Computed values

Q: What does HSE06 ΔSCF on r2SCAN geometries give for a nearest-neighbor $\mathrm{Si_{Hf}}$–$\mathrm{Nb_{Hf}}$ pair in monoclinic hafnium(IV) oxide (charge +1, atom: O with 1 Si at 1.70 Å and 3 Hf at 2.38 to 2.79 Å, 1.7 Å from the defect) (remark: such values missed their lab check)?
A: The core-level O 1s binding-energy shift (relative to the same site in the perfect crystal) is 0.53 eV and the core-level O 1s binding-energy shift (relative to the mean over O's sites in the perfect crystal) is 0.79 eV.